Calculated properties

| crystal | space group | functional | m<sub>e</sub>* [m0] |
|---|---|---|---|
| C<sub>13</sub>H<sub>8</sub>N<sub>2</sub>OTe | C2 | r²SCAN+rVV10 | 2.90 |